First-principles data

formula, symmetry, system, method, result
GeSi9, R3m, -, GFN1-xTB (tight binding), hole mass (harmonic mean over directions) 0.288 m_e
Ta₃W₂Mo intermetallic, P3m1, -, PET-MAD-S 1.6 (machine-learned potential), volume 16.8 Å³/atom
tin silicide SnSi₂, I4̄m2, -, DFT (PBEsol), bulk modulus 70 GPa
niobium molybdenum silicide NbMoSi₄, C2/m, pressure: 4.5 GPa, optB88-vdW, density of states within about 0.2 eV of the Fermi level 0.273 states/eV per atom